Computed values

formula & space group & system & theory & remark & result \\
\hline
amorphous In-Ga-Zn-O (In:Ga:Zn = 1:1:4) & - & O atom (bonded to 2 In and 2 Zn at 2.05 to 2.16 Å), quenched, defect-free, sample ID 5 & r²SCAN with semicore states & such values missed their lab check; a learned potential made the glass & quadrupole coupling C_Q of ¹⁷O 2.71 MHz \\
amorphous In-Ga-O with In:Ga = 1:1 & - & In atom (neighbours O at 2.06, 2.08, 2.08, 2.17 and 2.18 Å; nearest metal In at 3.27 Å; 2.61 Å from the defect) at interstitial H (charge +1; as a hydroxyl; nearest metals In at 2.5 Å, In at 2.6 Å, In at 2.7 Å, Ga at 2.8 Å and Ga at 2.8 Å) & HSE06 on r²SCAN geometries & such values missed their lab check, which had only other elements; a learned potential made the glass; includes a lasting rearrangement of the glass & quadrupole coupling C_Q of ¹¹⁵In 189 MHz; field-gradient asymmetry η 0.47 \\
Al3Hf & I4/mmm & isolated [100] wire in vacuum, 0.47 nm in diameter,, tI8 D0₂₂ lattice, 4 atoms per period, as Al3Hf, at 300 K, current parallel to the wire & PBEsol on rescaled r²SCAN geometries & not checked against measurements; functionals differ widely on its moments & ballistic conductance 2.74 G₀; ballistic conductance per cross-sectional area 1.22 ×10¹⁵ S/m²; ratio to the bulk's ballistic conductance per area 2.35; ratio to the bulk's conductivity (at the same constant relaxation time) 1.44; share of the ballistic conductance in the majority spin channel 49 % \\
amorphous Ga-Zn oxide (Ga:Zn = 1:2) & - & O atom (bonded to 1 Ga and 3 Zn; 3.11 Å from the defect) at interstitial H (charge +1; as a hydroxyl; nearest metals Ga at 2.4 Å, Zn at 2.5 Å, Zn at 2.5 Å, Zn at 2.7 Å and Zn at 2.7 Å) & r2SCAN & not checked against measurements; a learned potential made the glass; includes a lasting rearrangement of the glass; without the cell's charged background, about 0.2 eV higher per unit of positive charge; with the core hole its sign may differ & initial-state O 1s binding-energy shift (relative to its element's mean in the defect-free film) 0.72 eV; initial-state O 1s binding-energy shift (relative to the same atom without the defect) -0.05 eV \\
an O vacancy near the interface of amorphous HfO2 on amorphous Al2O3 & - & 0.1 Å into the amorphous Al2O3 from interface 1, at a site bonded to 1 Al + 2 Hf & HSE06 & one site in one model; the defect moves or rebonds away from this site & net spin moment (charge state +2) 0.00 μB; shortest distance across the vacancy, Hf-Hf (charge state +2) 3.18 Å \\
bare Ta(110) & - & surface Ta atom (bonded to H and 10 Ta, and to 2 C of the adsorbate; 0.1 Å above the adsorbate-free surface's top heavy atom) beside intact adsorbed acetylacetone (enol), coverage 0.81 per nm² & PBEsol ΔSCF on r²SCAN+rVV10 geometries & its lab check passed, but had no case like this & core-level Ta 4f7/2 binding energy (from the Fermi level, calibrated to one measured line) 22.13 eV; core-level Ta 4f7/2 binding-energy shift (relative to the substrate's own line) 0.56 eV \\
amorphous ZrSiO4 & - & reaction Si-O + NH3 → Si-NH2 + H-O of one molecule with one Si-O bond, at one 1.64 Å bond picked as typical, with the attacked Si bonded to 4 O, and the leaving O to 2 Si at an angle of 120° to the bond & transition-state theory on r²SCAN+rVV10 & not checked against measurements; a learned potential made the glass; other bonds change too; may be several orders of magnitude too high; the search is unsure in glasses with a metal; the highest of 2 saddles; includes the molecule's move from another atom, where it may react more easily; no tunnelling or back reaction & log10 of the rate constant in s⁻¹ (once the molecule is beside the bond, 25 °C) -29.3 \\
α-cristobalite SiO2(101) with 4.9 single silanols per nm² & - & reaction O-Si(OEt)3* + OH → O-Si(OEt)2(OCHMe)* + H2O (hydrogen abstraction by a radical; following O-H* + Si(OEt)4 → O-Si(OEt)3* + EtOH; the grafted Si is bonded to one O of the surface), 1.63 nm² cell & rev-vdW-DF2//r²SCAN+rVV10 & not checked against measurements; no saddle was found & overall barrier (largest rise from any state to a later one, desorption included) 0.68 eV \\
Cl-covered Ge(001)-2×1 & - & reaction SiH2Cl2(g) + Cl* → H* + SiHCl3(g) (exchange with a surface group; the two bonds swap partners) at a surface Ge atom, surface cell area 2.56 nm² & HSE06-D3(BJ)//r²SCAN+rVV10 & not checked against measurements & activation barrier (from the adsorbed state) 1.31 eV; transition-state energy (relative to the separated reactants) 0.99 eV; reverse barrier (from the adsorbed products) 1.50 eV; overall barrier (largest rise from any state to a later one, desorption included) 1.31 eV \\
Cu2O & Pn-3m & N(O)-N(O) pair, lowest-energy structure taken separately for each charge & r2SCAN & the spin is unsure; the supercell may bias an open shell's anisotropy; not checked against measurements & slope of the formation energy with tensile biaxial strain in the (001) plane (charge 0, minimum over orientations) -16 meV/%; slope of the formation energy with tensile biaxial strain in the (001) plane (charge 0, maximum over orientations) 47 meV/%; slope of the formation energy with tensile strain under uniaxial stress along [110] (charge 0, minimum over orientations) -11 meV/%; slope of the formation energy with tensile strain under uniaxial stress along [110] (charge 0, maximum over orientations) 10 meV/% \\
interstitial O near the interface of SiO2 on the polar faces of 4H-SiC (model 3) & - & 1.0 Å into the amorphous SiO2 from interface 1, the Si face, (0001), of 4H-SiC against SiO2, bonded to 2 Si at charge 0, bonded to 2 Si at charge -2 & r2SCAN & one site in one model; one charge is only metastable; the defect moves or rebonds away from this site; the same calculation in HSE06 missed its lab check & transition level above valence band of 4H-SiC (0/-2) 3.13 eV \\
O vacancy in the interfacial region between Al2O3 and the As-terminated In0.5Ga0.5As(001) substrate & - & 3.6 Å into the amorphous Al2O3 from interface 2, the lower As-terminated (001) face of In0.5Ga0.5As against Al2O3, at a site bonded to 3 Al & TASK & one site in one model; one charge is only metastable; includes a wider rearrangement of the stack; not converged with the cell's size; a lower structure may be missing; the same calculation in HSE06 missed its lab check & transition level above valence band of In0.5Ga0.5As (+2/0) 0.92 eV \\
additional F atom in a-W36Si14N50 & - & mean across supercells, quantum tunneling not included & RPBE + harmonic transition-state theory on rescaled r²SCAN geometries and vibrations & not checked against measurements; the glass itself settled at a site, which makes this unsure; a most stable site has a host atom moved to another place, and a lower one may have been missed; a cell of the glass isn't fully settled; the settled glass's own saddles weren't calculated, which makes the barrier unsure; an unconverged hop may be higher; for H in metallic glasses such barriers are mostly above the measured ones; a learned potential made the glass; may be off by several orders of magnitude & log10 of the diffusivity in m²/s (25 °C) -65.3; log10 of the diffusivity in m²/s (100 °C) -53.5; log10 of the diffusivity in m²/s (400 °C) -32.7 \\
HfZrO4 & Cmmm & Sc on Zr's site & r2SCAN & - & unpaired electrons (charge +1) 0.0; unpaired electrons (charge 0) 1; unpaired electrons (charge -1) 0.0 \\
single Au atom adsorbed on the Co(0001) surface at a biaxial tensile strain of 3% & - & - & RPBE & the same calculation in r2SCAN+rVV10 missed its lab check on metal adatoms & adsorption energy from the free atom (negative if bound) -2.647 eV \\
4H-SiC & P63mc & Ru on Si's site, 4H polytype, charge +1, spin 1/2, on the hexagonal site of Si, about C1 symmetry & DD-PBE0 on HSE06 geometries & sensitive to the k-mesh & net spin on all the C atoms 0.18 electrons; net spin on all the Ru atoms 0.67 electrons; net spin on all the Si atoms 0.14 electrons \\
the reaction RuCl2(CO)3* → RuCl2(CO)2* + CO* on Al/Ru-terminated RuAl(110) & - & - & optB88-vdW//rev-vdW-DF2 & this method puts whole depositions too far uphill & reaction energy (each species adsorbed separately) -0.76 eV \\
Al vacancy in the interfacial region of pseudomorphic Al0.25Ga0.75N on GaN(0001) & - & 6.1 Å into Al0.25Ga0.75N from interface 2, the N-polarity (000-1) surface of GaN adjoining Al0.25Ga0.75N, 4 N first neighbours & r2SCAN & one site in one model; the defect moves or rebonds away from this site; the same calculation in HSE06 missed its lab check & transition level above valence band of GaN (+3/0) 0.09 eV \\
alpha-Al2O3 & R-3c & C(Al)-Si(Al) pair, charge -1, C1 symmetry, local vibrational mode: the highest of 5 & r2SCAN & - & share of the mode's kinetic energy (on the defect's C) 0.68; share of the mode's kinetic energy (on an O 1.42 Å from the defect's C) 0.13; share of the mode's kinetic energy (on the defect's Si) 0.10; share of the mode's kinetic energy (on an O 1.45 Å from the defect's C) 0.07; angle of the motion from the c axis (for the defect's C) 34 degrees \\
2 Be_Ca in 16-formula-unit wurtzite CaO & - & single quasi-random supercell, zero stress & r²SCAN+rVV10 & not checked against measurements; the wurtzite cell's phonons weren't tested & energy relative to the rock-salt phase 181.8 meV per formula unit \\
AlN(0001) surface with three F atoms per four surface Al atoms & - & F atom (bonded to Al of the surface) of reacted CF2 (split into C (on Al and N) and 2 × F (on Al)), coverage 1.00 × 10¹⁴ cm⁻² & r²SCAN ΔSCF on r²SCAN+rVV10 geometries & not checked against measurements; the slab has an unscreened polarization field; other products may be lower & core-level F 1s binding-energy shift (relative to F bonded to C in gaseous CF2) -4.87 eV; initial-state part of the F 1s shift (relative to F bonded to C in gaseous CF2) -3.05 eV; final-state (screening) part of the F 1s shift (relative to F bonded to C in gaseous CF2) -1.82 eV \\
InAlP2 (P-4m2) doped with carbon to 3.4×10²⁰ cm⁻³ (3.12% of the indium sites) & - & ordered-alloy crystal, periodically repeated neutral dopant, fixed undoped r2SCAN cell, mirror-only (m) site, no spin–orbit coupling & r2SCAN & not checked against measurements; another form is close in energy, and other methods may prefer it; other states lie between the host-like edges & calculated change in the band gap on doping (between the host-like band edges) 0.022 eV \\
Si(100)-(2×1) with the dangling bond of each dimer atom saturated by H & - & band of the C-H stretch of CH bonded to two C (4 modes per cell) at the reacting site after the step Si-H* + CoCp2 → Si-C5H5* + CoH(C5H5), 1.2 nm² supercell & rev-vdW-DF2 & not checked against measurements; the product may have lower forms & infrared intensity (per cell, field normal to the surface) 1.3 km/mol \\
wurtzite BeO & P63mc & B on Be's site next to interstitial H, charge 0, Cs symmetry, local vibrational mode: the 3rd highest of 3, a bend or wag of H across its bond to B & r2SCAN & - & isotope shift of the harmonic wavenumber (D in place of the defect's H) -454.0 cm-1; harmonic H/D wavenumber ratio (D in place of the defect's H) 1.372; isotope shift of the harmonic wavenumber (¹⁸O in place of ¹⁶O at an O 1.51 Å from the defect's B) -2.3 cm-1 \\